Ru (Fm-3m), in hydrostatic tension by r²SCAN (remark: run without spin, though a magnetic state lies lower at the highest stress; past the first instability in r2SCAN) => stored elastic energy at 4% mean normal strain 172.3 meV atom⁻¹, stored elastic energy at 6% mean normal strain 361.3 meV atom⁻¹, stored elastic energy at 8% mean normal strain 598.3 meV atom⁻¹, stored elastic energy at 10% mean normal strain 871.1 meV atom⁻¹, stored elastic energy at 12% mean normal strain 1169.3 meV atom⁻¹, stored elastic energy at 14% mean normal strain 1484.9 meV atom⁻¹
baddeleyite (zirconium(IV) oxide), N$_{i}$ center, net spin moment: 1 μB for charge +2, 0 μB for charge +1 by r²SCAN (remark: the host also self-traps holes; from an extrapolated curve; such barriers missed their lab check, and real ones can be far lower) => height of the crossing point above the initial-state minimum in the configuration coordinate diagram, hole capture at q = +1 0.02 eV, Marcus hole-capture barrier, q = +1 0.03 eV
α-aluminum(III) oxide, Mg$_{Al}$–N$_{O}$ center, charge +2, atom: Mg with 5 O at 1.87 to 2.13 Å and 1 N at 2.13 Å, part of the defect by r²SCAN => Mg Bader charge q (ground state) 1.65 e
reaction Pt(CH3)2(cod)(g) + (CH3)3CNH2(g) → Pt(s) + CH3C(CH2)NH2(g) + 11/2 C2H4(g), cod: 1,5-cyclooctadiene by CCSD(T) with measured sublimation enthalpies => reaction enthalpy ΔH at T = 298 K 3.05 eV
H_i near the interfaces of ZrO$_2$ with a SiO$_2$ interlayer on Si(001), 2.0 Å into the amorphous ZrO2 from interface 3, the second interface of SiO2 with ZrO2, bonded to 1 O at charge +1, bonded to 2 Zr at charge -1, Fermi level at the VBM of Si, against H2 molecules by HSE (remark: one site in one model; not checked against measurements) => E^f (q = +1) -0.13 eV
hydrogen atom on iridium (211) at a MeCp precoverage of 2.2 per nm², cell cross-section 1.82 nm^2 by rev-vdW-DF2 => shortest interfacial H–Ir bond, adsorbate H to surface Ir 1.61 Å
cubic diamond (carbon), W$_{C}$ center, net spin moment: 0 μB for charge -2, 1 μB for charge -3 by DD-r²SCAN (remark: an unsure charge correction) => (2-/3-) triple acceptor level above the valence band 5.28 eV, (2-/3-) triple acceptor level below the conduction band 0.30 eV
aluminium nitride, B$_{Al}$–B$_{Al}$ center, charge +1, spin 1/2, about C1 symmetry, nucleus: B with 4 N at 1.60 to 1.66 Å, part of the defect, 1.6 Å from the atom with the most spin by HSE (remark: in a test radical the isotropic part was over 25% off the all-electron value) => principal ¹¹B hyperfine coupling constant of smallest magnitude -17.7 MHz, ¹¹B principal hyperfine component A$_2$ (intermediate in magnitude) -24.9 MHz, ¹¹B hyperfine tensor eigenvalue of largest magnitude -26.2 MHz, core spin-polarisation contribution to the ¹¹B Fermi contact term 2.12 MHz
ruthenium monoaluminide (Pm$\bar{3}$m), H adatom on the (110) surface, unreconstructed vicinal (5 4 $\bar{1}$) surface, steps along [1$\bar{1}$1], 10.9 Å terraces, one H per 10.3 Å of step, H at the step bonded to 1 step-foot Ru and 1 step-edge Ru by r²SCAN+rVV10 on rescaled PBEsol geometries (remark: not checked against measurements; run without spin, though a magnetic state may lie lower) => energy relative to the most stable terrace site 0.18 eV
α-quartz SiO2(0001) with 9.7 geminal silanols per nm², after 9.7 exchanges per nm² of OH for F, one impact of a neutral 50 eV Ar atom, incident along the normal, on a line that passes 1.19 Å from F 1.3 Å above the top and 1.39 Å from Si at the top, slab at 0 K, depths below the host's highest atom, negative above it by r²SCAN molecular dynamics (remark: one trajectory, not a mean) => projectile kinetic energy at 0.8 fs 50.01 eV, projectile kinetic energy at 5 fs 49.88 eV, projectile kinetic energy at 9.2 fs 48.74 eV, projectile kinetic energy at 13.5 fs 43.26 eV, projectile kinetic energy at 18.2 fs 36.25 eV, projectile kinetic energy at 23.2 fs 34.76 eV
freestanding Hf$_{0.5}$Zr$_{0.5}$O$_2$ membrane with (010) faces and 6 cation layers, derived from the centrosymmetric Pbcn polymorph, 1 H$_2$O adsorbed on each side of the slab per 26 Å² cell, Hf and Zr on alternating planes, indexed to a 4.9 × 5.7 × 5.2 Å bulk cell by HSE06 on r²SCAN+rVV10 geometries (remark: not checked against measurements; it may have no barrier to the lower form; sensitive to the arrangement of H; only metastable) => size of the vacuum-level shift from one face to the other 0.52 eV
baddeleyite-type hafnium(IV) oxide, substitutional vanadium on the Hf site, charge 0, spin 1/2, about C1 symmetry, nucleus: O with 1 V at 1.84 Å and 2 Hf at 2.14 to 2.18 Å, 1.84 Å from the atom with the most spin by r²SCAN on HSE06 geometries (remark: in a test radical the isotropic part was over 25% off the all-electron value) => isotropic hyperfine interaction with the oxygen-17 nucleus 6.30 MHz, anisotropic part b of the ¹⁷O hyperfine interaction (A∥ = a$_{iso}$ + 2b) -6.31 MHz
amorphous Ga-Zn oxide (Ga:Zn = 5:1), O atom (bonded to 2 Ga and 1 Zn at 1.83 to 1.95 Å) (the lower in coupling of 2 such), defect-free, quenched sample 8 by HSE06 on r²SCAN geometries (remark: such values missed their lab check; a learned potential made the glass) => ¹⁷O quadrupolar coupling constant C_Q 4.65 MHz
amorphous InGaZnO$_4$ surface with OH at an areal density of 6.9 nm⁻², N atom (in C4H13N2OTi; bonded to 2 C and Ti) of the adsorbed product of the step O-Ti(NMe2)3* + H2O → O-Ti(NMe2)2(OH)* + HNMe2 (earlier: Ti(NMe2)4 binds at O-H and loses NMe2 as HNMe2), surface concentration Γ = 0.86 nm⁻² by r²SCAN ΔSCF on r²SCAN+rVV10 geometries (remark: its lab check passed, but had no case like this; one small patch, and a learned potential made the glass; the surface is metastable, as it has a lower form; the product may have lower forms) => N 1s core-level binding energy (CLBE, from the surface's pre-adsorption vacuum level, aligned to one measured peak) 402.69 eV
shorted MFM stack of RuAl(110)/o-Hf$_{0.5}$Zr$_{0.5}$O$_2$(001) (Pca21)/RuAl(110), 8 cation planes thick, ordered alloy, CsCl-type RuAl strained to fit the film, abrupt single-domain model, polarization counted from cubic fluorite, with 1/2 O added and 1/2 H added for each outermost cation at its top interface, polarized toward the top interface by TASK on r²SCAN+rVV10 geometries (remark: not checked against measurements) => change in conduction band offset at the top electrode relative to the stoichiometric interface 0.13 eV
H_i defect in amorphous In-Al-Zn oxide, cation ratio In:Al:Zn = 3:1:2, averaged across sites by r²SCAN (remark: a learned potential made the glass; not checked against measurements; the RPA puts such levels lower in energy) => level depth E$_C$ − ε(+1/-1) with charge -1 limited to the hydride form -1.04 eV
aniline adsorbed on bare β-Si3N4(10-10), 0.76 intact molecules per nm² by RPBE-D3//r²SCAN+rVV10 (remark: not checked against measurements; at best metastable, as a reacted form is lower in r2SCAN+rVV10; a bond of the surface opens) => energy of adsorption, negative when adsorption is favorable -2.28 eV
TiO$_2$-terminated tetragonal SrTiO$_3$ (001), originally clean, after adsorbing 0.8 HBr per square nanometre, 1.21 nm^2 surface supercell by HSE06//r²SCAN+rVV10 => change in the vacuum level from the unmodified surface, with potentials aligned deep in the slab 0.70 eV
Si0.5Ge0.5(100)-(2×1), with one F on each dimer atom, etch step (*Ge)(*Si)GeF2 + H(g) → (*Si)GeHF2 + *Ge• (H• breaking the Ge-Ge back bond; once the site has reacted with 1 F2), at a site with one Ge that starts bonded to F at 1.72, F at 1.78, Si at 2.40 and Ge at 2.43 Å, whose 2.43 Å bond breaks, 1.22 nm² cell by r²SCAN+rVV10 (remark: one random arrangement of the alloy) => zero-point term in the energy of reaction, referenced to the separated reactants 0.20 eV
bare InP(110), O atom (bonded to H and C) of intact adsorbed HCOOH, coverage 0.68 per nm² by r²SCAN+rVV10 => bond distance R(O–H) 1.02 Å, bond distance R(O–C) 1.30 Å, vertical offset Δz from the highest non-H atom of the pre-adsorption surface 2.3 Å
CoSi2 (Fm-3m), Rh migration by the vacancy mechanism, on Co's site, paired with a vacancy of Co by optB86b-vdW on r²SCAN geometries (remark: not checked against measurements) => solute–vacancy binding energy (positive = attractive) 0.00 eV
MFM capacitor at 0 V (ferroelectric: Pca21 Hf$_{0.5}$Zr$_{0.5}$O$_2$ (111), both electrodes: Rh (111)), 6 cation planes thick, ordered alloy, fcc Rh strained to fit the film, abrupt single-domain model, polarization counted from cubic fluorite, with 1/2 N added for each outermost cation at its top interface, polarized toward the top interface, planes counted from the interface that the polarization points away from by r²SCAN+rVV10 (remark: not checked against measurements) => mean net Bader charge on the cations of cation layer 1 2.59 e, mean net Bader charge on the cations of cation layer 2 2.67 e, mean net Bader charge on the cations of cation layer 3 2.67 e, mean net Bader charge on the cations of cation layer 4 2.67 e, mean net Bader charge on the cations of cation layer 5 2.67 e, mean net Bader charge on the cations of cation layer 6 2.60 e
an extra Nb atom in amorphous TaC, relaxed from the largest voids, mean over sites by r²SCAN (remark: this method missed its lab check; a learned potential made the glass; an estimate, as the glass settled further at some sites; the glass settled further at some sites; other atoms move most in some hops; single hops understate the barrier to diffusion) => E$_{sol}$ at the saddle point of the easiest hop, referenced to bulk Nb 0.86 eV
4H-carborundum, O$_{C}$–V$_{C}$ center, C_h–C_k site pair, M(q = +3) = 1 μ_B, M(q = +2) = 0 μ_B by r²SCAN (remark: one charge is never the lowest (negative U); the pair isn't bound at some charges; one charge would lose its carrier to a band; from an extrapolated curve; such barriers missed their lab check, and real ones can be far lower) => electron capture barrier E$_b$ (classical, CCD, initial charge state q = +3) 2.24 eV